Simulation summary

Compound & Space group & Case & Method & Remark & CBM effective mass [m₀] \\
\hline
Ga$_2$InN$_4$Y & P3m1 & - & PW91 & - & 0.14 \\
rhombohedral Al$_4$C$_3$ & R$\bar{3}$m & -0.8% (0001) biaxial strain & GLLB-SC & - & 0.38 \\
O$_8$Si$_3$Zr & Immm & - & r2SCAN meta-GGA & - & 0.96 \\
GeHfO$_6$Si & P2 & - & r2SCAN+rVV10 & - & 0.60 \\
GeSi3O8 & C2/m & -1% biaxial strain in the (100) plane & DFT (PBEsol) & - & 0.46 \\
monoclinic O$_2$Zr & P2$_1$/c & -2% [001] uniaxial strain & DFT-LDA & doubtful & 1.46 \\
BeBrCl & Ima2 & -1% [001] uniaxial strain & r2SCAN+D3(BJ) & - & 0.56 \\
Ba$_2$NbO$_6$Y & Fm$\bar{3}$m & +1.5% (001) biaxial strain & DFT (PBE) & doubtful & 0.71 \\